BaPd2Si (Pnma), (101) facet by DFT (r2SCAN) -> vacuum work function 1.98 eV
BaPd (Cmcm), (010) facet by DFT (PBE) -> vacuum work function 2.09 eV
LaPtGe2 (Immm), (103) facet by DFT (r2SCAN) -> vacuum work function 3.58 eV
CaAuSi (P-6m2), (0001) surface by DFT (r2SCAN) -> vacuum work function 2.01 eV
KCu4Sn2 (R-3m), (0001) facet by DFT (r2SCAN) -> vacuum work function 1.33 eV
Na2Bi3Te6 (R-3m), (0001) surface by DFT (r2SCAN) -> vacuum work function 5.75 eV
delta-TiH2 (Fm-3m), (111) surface by r²SCAN+rVV10 -> vacuum work function 4.14 eV
HfPt2 (Pnma), (100) surface by DFT (r2SCAN) -> vacuum work function 4.15 eV
Th3Rh (Pnma), (010) facet by DFT (r2SCAN) -> vacuum work function 2.74 eV
ThSi2-type YbSi2, (112) facet by r²SCAN+rVV10 -> vacuum work function 4.20 eV
Sc (Fm-3m), (311) facet by DFT (PBE) -> vacuum work function 3.18 eV [experiment: Sc (hcp, P63/mmc): work function = 3.5 eV]
Li2Ca2Ta3O10 (I4/mmm), (001) facet by DFT (r2SCAN) -> vacuum work function 1.56 eV
Heusler ScAu2Al, (331) facet by r²SCAN+rVV10 -> vacuum work function 4.38 eV
Ba2NiSi3 (P-62m), (10-10) facet, no spin by DFT (r2SCAN) -> vacuum work function 3.09 eV
LaAg2Si2 (I4/mmm), (112) facet by DFT (PBE) -> vacuum work function 4.04 eV
Ca2Ir (Fm-3m), (331) surface by DFT (PBE) -> vacuum work function 2.84 eV
Hf2Pb (I4/mmm), (001) facet by r²SCAN+rVV10 -> vacuum work function 4.95 eV
LuSi (Cmcm), (010) surface by DFT (PBE) -> vacuum work function 2.59 eV
LiPdH (P4/mmm), (100) facet by DFT (r2SCAN) -> vacuum work function 2.97 eV
LaAl2Ge2 (P-3m1), (10-11) facet by DFT (PBE) -> vacuum work function 3.45 eV
CsIr3Ge5 (P6/mmm), (0001) facet by r²SCAN+rVV10 -> vacuum work function 2.35 eV
RbYCu2Sb2 (P-3m1), (0001) facet by DFT (r2SCAN) -> vacuum work function 1.15 eV
RaPtSi (P2_1/c), (100) facet by DFT (r2SCAN) -> vacuum work function 1.72 eV
Re3Ge3As4 (Im-3m), (211) facet by DFT (r2SCAN) -> vacuum work function 4.71 eV